Calculated properties

| Crystal | Space group | System | Functional | Remark | Result |
|---|---|---|---|---|---|
| Ga4MgO7 | C2/c | Li-for-Mg substitution (LiMg) | DD-RSH-CAM | further charges may be stable | transition level above valence band (0/-1) 2.81 eV; transition level below conduction band (0/-1) 3.68 eV |
| Ruddlesden–Popper Ru2Sr3O7 | I4/mmm | (001) surface, outermost layer O, subsurface Sr | r2SCAN | - | outer atoms move out from slab middle (O) 0.00 Å |
| Ta3Mo5 | Immm | (011) surface, ending in Ta over Mo and Ta | r2SCAN | - | work function 4.2 eV |
| β-MoTe2 | - | Ba at infinite dilution | r2SCAN+rVV10 | it replaces Te | heat of solution at saturation 2.42 eV; change of volume 7.9 Å³ per solute atom |